Calculated properties

OH-terminated amorphous SiO$_2$ (4.1 OH nm⁻²), full inhibitor layer of benzotriazole (bound by benzotriazole + OH* → C6H4N3* + H2O), 1.45 nm² surface unit cell, packing density 2.1 molecules/nm²
functional: r2SCAN+rVV10
remark: one patch of a glass that a learned potential made; the full layer is unfavourable at 200 °C and 100 Pa; the slab has a lower form
mean d(N-Si) of the bonds to the surface: 1.79 Å
mean q$_B$ of the largest adsorbed fragment of each molecule: -0.79 e
difference in cell dipole moment, inhibited minus uninhibited surface (positive if its positive end points outward): 0.54 e Å